Calculated properties

Zn solute in iridium(IV) oxide (space group #136) (rich limits from the elemental reference phases or the onset of spontaneous vacancy formation, neglecting secondary compound phases) was studied in PBEsol on r²SCAN geometries (remark: the same calculation in r2SCAN missed its lab check; this route is in doubt), where its equilibrium activation energy for diffusion by the Ir vacancy mechanism, relative to its most stable site (Ir-rich limit) equals 7.11 eV and its activation energy for Ir-vacancy-mediated diffusion at equilibrium under O-rich conditions, referenced to the most stable site equals 4.46 eV.

A C atom (bonded to 2 H and 2 C) of intact adsorbed EtCOOH on hydroxylated m-ZrO2(-111) slab with 4.5 bridge-bonded OH per nm² of surface (adsorbed at an areal density of 0.75/nm²) was studied in HSE06 ΔSCF on r²SCAN+rVV10 geometries (remark: not checked against measurements; at best metastable, as a reacted form is lower; a bond of the surface opens), where its core-level C 1s binding-energy shift (relative to C bonded to 2 H and 2 C in gaseous EtCOOH) equals -1.19 eV.

Within harmonic transition-state theory on r²SCAN+rVV10//rev-vdW-DF2, the reaction AlH2(EtCp)* → AlH(EtCp)* + H* on Al-terminated NiAl(100) (remark: the same calculation in rev-vdW-DF2 missed its lab check on barriers) is found to have a log₁₀ of the surface reaction probability per collision from the gas phase at 300 °C of 0.0.

W on C's site in 4H-SiC (space group P63mc) (4H polytype, hexagonal (h) C site, charge +3, 1 unpaired electron, W relaxed off the site, like an interstitial beside a vacancy) was studied in DFT (r2SCAN), where its tungsten–carbon separation for the 3rd to 4th closest C atoms in the combined coordination environment of W and its starting site equals 2.40 angstrom, its longitudinal spring constant between tungsten and its 3rd through 4th nearest carbon atoms among the neighbors of its relaxed and initial positions equals 3.3 eV/Å², its W–Si distance (4th to 5th nearest Si among the neighbors of W and of its initial site) equals 2.46 angstrom, its radial force constant for the 4th to 5th shortest W–Si contacts (counting Si atoms neighbouring W or its unrelaxed site) equals 9.2 eV/Å², its W–Si distance (6th nearest Si among the neighbors of W and of its original site) equals 3.50 angstrom and its W–Si bond-stretching force constant (6th closest Si atom among the neighbours of W and of its original site) equals -2.2 eV/Å².